Crystal  Symmetry  Theory  Remark  Energy of formation [eV/atom]  experimental value
scrutinyite-type tin(IV) oxide  -  RPBE  doubtful: it includes the strain energy of another functional's geometry  -1.3  SnO2 (tetragonal, P42/mnm): formation enthalpy = -581 kJ/mol (293 K)
MnTe  P63/mmc  SevenNet-0 (machine-learned potential)  doubtful: it relaxed to a cell whose proportions differ from the given one's by over 8%  -0.1  formation enthalpy = -26.6 kcal/mol, or -0.577 eV/atom (298 K, calorimetry)
MgGeSi2N4  I-4, tetragonal  PET-OMat-S (machine-learned potential)  -  -0.7  -
MgCd2ZnO4  P3m1, trigonal  GGA-PBE  doubtful: it includes the strain energy of another functional's geometry  -1.5  -
InAlPAs  R3m  PET-OMAD-S (machine-learned potential)  -  -0.3  -
tantalum monoarsenide (TaAs)  F-43m, cubic  SCAN  doubtful: it includes the strain energy of another functional's geometry  0.5  -
Mg2Fe5GeC2  P4/mbm  GGA-PBE  -  0.0  -
titanium(II) telluride (TiTe)  F-43m, cubic  SevenNet-0 (machine-learned potential)  -  0.0  -
BaTiCO  P3m1, trigonal  SCAN  doubtful: it includes the strain energy of another functional's geometry  -1.4  -
Ag2BeSiO4  Pc, monoclinic  MACE-MPA-0 (machine-learned potential)  -  -1.9  -
carbon dioxide (CO2)  Fm-3m, cubic  GGA-PBEsol  -  2.1  -
MoReSe4  Cm, monoclinic  rev-vdW-DF2  -  -0.4  -